DFT results

* V2ZrCN2 [Imm2]: PBEsol+DMFT calculated band gap Eg 0.00 eV